Computed values

Formula, Symmetry, System, Theory, Remark, Result
5-layer WSe2 with stacking sequence AbA-BcB-AbA-BcB-CaC, -, "stacking sequence read from the bottom up, capital letters denote anions", optB86b-vdW, not checked against measurements; sensitive to the choice of valence shells, interlayer binding energy per interface 24.83 meV/Å²
Bi monomer on Rh(111), -, -, r2SCAN+rVV10, this method missed its lab check on metal adatoms; the slab's magnetism may be an artefact, adsorption energy relative to the free atom (negative = bound) -4.335 eV
low-cristobalite SiO2(101) (single-silanol coverage: 4.9 nm⁻²), -, "band of the rock of CH3 bonded to In (mixed with the motion of the slab's own bonds; 3 modes per cell) at the reacting site after the step O-SiMe3* + InMe3 → O-InMe2* + SiMe4 (earlier: SiMe3(NMe2) binds at O-H and loses NMe2 as HNMe2), 1.6 nm² supercell", rev-vdW-DF2, "such values missed their lab check in r2SCAN+rVV10; the product may have lower forms; less sure, as it couples to atoms that were held", intensity-weighted ⟨ν̃_harm⟩ 727 cm-1
F_O in amorphous In-Ga-Zn-O (In:Ga:Zn = 1:1:4), -, averaged over sites, DD-PBE0 + transition-state theory with r2SCAN prefactors, a learned potential made the glass; not checked against measurements; a lower hop is often missed; one hop doesn't show how mobile it is, "decimal logarithm of the per-second rate for F hopping to another site over the lowest barrier, charge +1, at 100 °C -6.7; decimal logarithm of the per-second rate for F hopping to another site over the lowest barrier, charge +1, at 250 °C -0.9; decimal logarithm of the per-second rate for F hopping to another site over the lowest barrier, charge +1, at 400 °C 2.3"
In_Si near the a-SiO2/a-InGaZnO4 interface, -, "2.1 Å into the amorphous SiO2 from interface 1, at a site bonded to 4 O, Fermi level at the VBM of amorphous InGaZnO4, against tetragonal In and Si", DFT-HSE06, one site in one model; a hybrid's energy for a metal is a doubtful reference; not checked against measurements, defect formation energy in charge state 0 7.44 eV
the gas-phase ion-pair formation e⁻ + GaCl2(OiPr) → GaCl2⁻ + OiPr⁺ (rearranged) + e⁻, -, -, CCSD(T)//ωB97X-D3(BJ), not checked against measurements, thermodynamic threshold energy at 0 K 6.50 eV
isolated slab of 6 cation layers cleaved from bulk rutile TiO2 (P42/mnm) along the (110) plane, -, "Gd-doped on Ti sites in a 2×1 cell, 2 Gd and 1 O vacancy per 38 Å² cell, bare, dopants in the middle layers", r2SCAN+rVV10, not checked against measurements, average effective coordination number of Gd 6.85; mean gadolinium bond length ⟨d⟩ 2.330 Å; mean Gd Bader charge 2.12 e; Gd–Gd nearest-neighbour separation 3.99 Å; shortest Gd–V_O distance 1.38 Å; mean bond-vector change far from the dopant atoms 0.02 Å
hexagonal La2O3, P-3m1, "F on O's site next to Ge on La's site, charge +1, spin 1/2, on the O site with 6 La at a mean 2.73 Å, about Cs symmetry, nucleus: La with 7 O at 2.36 to 2.78 Å, 3.92 Å from the atom with the most spin, mean of 2 alike", r2SCAN on HSE06 geometries, this charge is never the stable one; the isotropic part lacks core polarization, A_iso(¹³⁹La) 8.93 MHz; anisotropic ¹³⁹La hyperfine coupling constant b (A∥ = a + 2b) 1.45 MHz
H-passivated Si(100)-2×1 (one H on every dimer atom) after H-to-I exchange at an areal density of 5.1 nm⁻², -, "recoil ejection of SiI from the surface, T = 0 K, supercell area 1.18 nm², one trajectory following a 28.13 eV outward normal recoil of the whole SiI species, with its Si atom 2.35 Å deeper than the topmost atom and 3 Si–Si bonds to the surface", r2SCAN molecular dynamics, -, exit angle relative to the surface normal as the silicon breaks free 17 degrees; lateral KE of the ejected Si as it comes clear 0.14 eV; substrate kinetic energy as the silicon atom escapes from the surface 0.83 eV; largest slab-atom displacement at the moment the ejected Si comes clear 0.46 Å
interstitial O near the SiO2/Al0.25Ga0.75N interfaces on both polar faces, -, "0.5 Å into the amorphous SiO2 from interface 2, the N face, (000-1), of Al0.25Ga0.75N against SiO2, bonded to 1 Ga + 1 Si at charge +2, bonded to 1 Ga + 1 Si at charge -2", TASK, one site in one model; shallow levels aren't counted; includes a wider rearrangement of the stack; the defect moves or rebonds away from this site; its depth differs with its charge, energetically favoured charge state with EF at the top of the Al0.25Ga0.75N valence band 2 e; charge state with the lowest formation energy for EF at the CBM of Al0.25Ga0.75N -2 e
one Ca atom on a free-standing 1H-MoTe2 sheet with an O impurity on one Te site of the upper surface, -, adsorption site on approach from below, r2SCAN+rVV10, the spin state depends on the k-mesh, μ_Ca (Hirshfeld) 0.00 μB; total magnetic moment 0.0 μB
aluminum arsenide (AlAs), F-43m, "As recoil, E_PKA = 17.2 eV, one run, T = 0 K, 144 atoms, CN = 4 (Al), initial velocity along [0.17 -1 0.01], 48° off the PKA→bonded neighbor vector, impact parameter b = 1.6 Å to Al 4.4 Å ahead", DFT-r2SCAN, not checked against measurements, stored defect energy after relaxation 7.84 eV
"scandium- and hydrogen-doped Hf0.5Zr0.5O2 in the nonpolar Pbcn o-phase (3.12% of cation sites and 1.56% of anion sites, respectively)", -, "no applied stress, one SQS realization with cell contents Zr16Hf15ScO63H", r2SCAN+rVV10, -, effective coordination number of Sc 5.9; mean Sc bond length 2.100 Å; effective coordination number of Hf 5.8; mean Hf bond length 2.080 Å; effective coordination number of Zr 5.8; mean Zr bond length 2.094 Å
polar orthorhombic (Pca21) ZrO2 with Ge on 3.12% of the cation sites and Sn on 3.12% of the cation sites, -, "stress-free, one quasi-random Zr30GeSnO64 cell, single domain, axis 1 the long one and 3 along the polarization as counted from fluorite", DFT-PBEsol, not checked against measurements, second-order elastic constant C44 77 GPa; second-order elastic constant C55 71 GPa; second-order elastic constant C66 109 GPa
amorphous In-Ga-Zn oxide (In:Ga:Zn = 2:1:3), -, "Ga atom (bonded to 5 O; 3.66 Å from the defect) at an O vacancy holding one H (charge +1; as H on metal; the missing O was bonded to 3 In and 1 Zn; nearest metals In at 2.0 Å, In at 2.1 Å, Zn at 2.5 Å, In at 2.6 Å and Zn at 3.2 Å)", LAK on r2SCAN geometries, such values missed their lab check; a learned potential made the glass, ⁷¹Ga QCC (C_Q) -10.7 MHz
MoCl4(thf)⁺ + Cl⁻ ion-pair channel in electron collisions with gas-phase MoCl5(thf), -, thf: tetrahydrofuran, r2SCAN-D4//ωB97X-D3(BJ), not checked against measurements, thermodynamic threshold energy at 0 K 6.25 eV
gas-phase ligand exchange Ni(acac)2 + SiH(CH3)3 → NiH(acac) + Si(CH3)3(OC(CH3)(CHC(CH3)(O))), -, acac: acetylacetonate, transition-state theory with Eckart tunneling on PW6B95-D3(BJ)//ωB97X-D3(BJ), not checked against measurements; a ground state's spin is unsure, log10 of the bimolecular rate constant in cm³/(molecule·s) at 100 °C (high-pressure limit) -26.6; log10 of the bimolecular rate constant in cm³/(molecule·s) at 200 °C (high-pressure limit) -24.4; log10 of the bimolecular rate constant in cm³/(molecule·s) at 300 °C (high-pressure limit) -22.9; log10 of the bimolecular rate constant in cm³/(molecule·s) at 400 °C (high-pressure limit) -21.9
"silicon dangling bond backed by one germanium, one oxygen and one silicon atom near the interface of HfO2/SiO2 on Si0.75Ge0.25(001) strained to the silicon lattice", -, "0.6 Å into the Si0.75Ge0.25 from interface 1, the upper (001) face of Si0.75Ge0.25 against SiO2, total charge +1, reaction: Si-H → H in one of that atom's back bonds", DFT-HSE06, one path at one site in one model; this method missed its lab check, E_‡ relative to the neutral passivated site and a separate hole at the Si0.75Ge0.25 VBM 2.08 eV
amorphous indium zinc oxide with an atomic In:Zn ratio of 1:5, -, "Zn atom (bonded to 4 O; 3.53 Å from the defect) at interstitial H (charge -1; as a hydroxyl; nearest metals Zn at 2.3 Å, Zn at 2.3 Å, Zn at 2.5 Å, Zn at 2.5 Å and In at 2.6 Å)", LAK on r2SCAN geometries, "such values missed their lab check; a learned potential made the glass; it may ionize in a larger cell; metals trap two of the electrons, and in HSE06 such forms are almost never as stable as charge +1", ⁶⁷Zn NMR quadrupolar coupling parameter C_Q 33.8 MHz
trinickel silicide (Ni3Si), Pm-3m, "Cu3Au-type (L1_2), tensile loading in the [100] direction, zero transverse and shear stresses", DFT-r2SCAN, "run without spin, though a magnetic state lies lower at the highest stress", true stress in tension at 1% strain 2.33 GPa; true stress in tension at 2.5% strain 5.84 GPa
α-silicon nitride, -, "Gd_Si, at the 6c position, 4 × N at ⟨d⟩ = 1.74 Å", DFT-HSE06, the carriers may be the host's own; a charge may not be stable; the host's gap may be too narrow; not checked against measurements; 4f levels left out, charge-state transition level (1-/3-) referenced to the VBM 5.68 eV; charge-state transition level (1-/3-) under the CBM 0.46 eV
Al(CH3)2Cl* → Al(CH3)2* + Cl* step on an Al3Sc(111) slab with Al/Sc termination and 2.5 acac per nm² already adsorbed, -, "2.03 nm² cell, acac: acetylacetonate", harmonic transition-state theory on rev-vdW-DF2, "this method missed its lab check on clean surfaces' barriers; the barrier may be too high, as the path starts above the reactants' lowest state; may be too fast, as any rise to the separated fragments isn't counted", "200 °C forward rate constant, log10(k/s⁻¹) 4.3; 300 °C forward rate constant, log10(k/s⁻¹) 5.7; 400 °C forward rate constant, log10(k/s⁻¹) 6.7; log10(reaction probability per collision from the gas) at 300 °C, site blocking by the layer ignored -1.1"
antipolar Pbca-Hf0.5Zr0.5O2 with 3.12% of the host cations replaced by zinc and 1.56% of the oxygen sites left vacant to compensate, -, "epitaxial constraint: polar phase (111), biaxial strain 0%, orientation of lowest energy for this phase, 1 SQS, Zr16Hf15ZnO63", HSE06 on r2SCAN+rVV10 geometries, not checked against measurements, theoretical bandgap energy (counting any defect levels) 5.29 eV
bare (111)-oriented copper surface, -, "surface Cu atom (bonded to 9 Cu, and to S of the adsorbate; level with the adsorbate-free surface's top heavy atom) beside intact adsorbed SF4, surface concentration Γ = 1.14 nm⁻²", RPBE ΔSCF on r2SCAN+rVV10 geometries, "its lab check passed, but had no case like this", "Cu 2p3/2 binding energy (referenced to the Fermi level, calibrated to one measured line) 933.01 eV; Cu 2p3/2 relative binding energy (substrate line set to zero) 0.20 eV"
Si-O bond-breaking step in wet etching of Al silicate by aqueous OH⁻ (cluster model SiF3-OAl(OH)2(H2O)), -, "associative pathway, 3 additional explicit waters, etchant concentration 1 mol/L", PBE0-D3(BJ)/SMD//B3LYP-D4, "this method missed its lab check; rough, as its top isn't a saddle; the metal has fewer neighbors than in many solids, so may react far more easily than its film; the metal may hold too few waters; forms with a further bridge, which can be much lower, were left out", activation free energy at 25 °C (largest rise from the reactants or any earlier minimum) 32.1 kJ mol⁻¹; log10 of the pseudo-first-order Eyring rate constant per bond in s⁻¹ at 25 °C and 1 mol/L etchant 7.2
a free-standing (101) film of 8 cation layers cut from tetragonal (P42/nmc) ZrO2, -, "indexed on a 3.6 × 3.6 × 5.2 Å cell, with 4 × (O replaced by 2 F) on each face per 45 Å² cell", r2SCAN+rVV10, not checked against measurements; it may have no barrier to the lower form; only metastable, "deviation of the cation interplanar spacing d_2,3 from its bulk value (planes indexed from the higher-vacuum-level surface) 1.2 %; deviation of the cation interplanar spacing d_3,4 from its bulk value (planes indexed from the higher-vacuum-level surface) 0.4 %; deviation of the cation interplanar spacing d_4,5 from its bulk value (planes indexed from the higher-vacuum-level surface) 0.3 %; deviation of the cation interplanar spacing d_5,6 from its bulk value (planes indexed from the higher-vacuum-level surface) 0.2 %; deviation of the cation interplanar spacing d_6,7 from its bulk value (planes indexed from the higher-vacuum-level surface) 0.9 %"
one V atom on free-standing monolayer 1H-MoSe2 with a vacancy of one Mo and all its six Se neighbours, -, "where it lands, in a periodic sheet of 74 atoms", r2SCAN+rVV10, -, "energy of the highest occupied state referenced to the atom-side vacuum level -5.28 eV; bottom empty electronic level, measured from the vacuum level on the side where the atom sits -4.96 eV"
bare GaSb(110), -, "reaction P (adatom) + Sb (top layer) → P (top layer) + Sb (adatom) (incorporation of an adatom), surface cell area 1.58 nm²", r2SCAN+rVV10, includes a rearrangement of the surface, mean P-host bond distance (P in the surface layer) 2.34 Å
hydrolysis of the Si–O bond in the SiO2 cluster model Si(OH)F2-OSiH3 by H2O in aqueous solution, -, "associative pathway in pure water, 4 extra explicit H2O", r2SCAN-D4/SMD//B3LYP-D4, "this method missed its lab check; in ωB97M-V/SMD it lies below a neighboring minimum, so is no barrier from that side", TS4 Gibbs energy ΔG referenced to the separate reactants at 25 °C (Si–O bond rupture) 33.9 kJ mol⁻¹
reaction CoCp(CO)2* → Co(CO)2* + (Cp)* on Co/Si-terminated CoSi(100) precovered with 6.4 Cl per nm², -, 1.56 nm² surface supercell, harmonic transition-state theory on RPBE//rev-vdW-DF2, "the surface itself rearranges; the layer rearranges into a higher form than its reference, and a lower one may exist; any barrier to entering the layer is left out; DFT didn't follow the whole path; may be too fast, as any rise to the separated fragments isn't counted", "log10(reaction probability per collision from the gas) at 300 °C, site blocking by the layer ignored -29.5"
Nb4N3, I4/mmm, "vacancy-mediated migration of Hf, Nb-site substitutional–vacancy pair, vacancy also on the Nb site", optB86b-vdW on r2SCAN geometries, the same calculation in r2SCAN missed its lab check, diffusion activation energy at constant vacancy concentration 3.76 eV
4H-SiC, P63mc, "B on Si's site next to Mg on Si's site, 4H polytype, charge -2, spin 1/2, on the quasi-cubic site of Si and the quasi-cubic site of Si, about C1 symmetry, nucleus: Si with 4 C at 1.87 to 1.90 Å, 4.36 Å from the atom with the most spin", PBEsol on HSE06 geometries, the isotropic part lacks core polarization, isotropic ²⁹Si hyperfine parameter A_iso -11.2 MHz; anisotropic part b of the silicon-29 hyperfine interaction (where A∥ = a + 2b) -2.41 MHz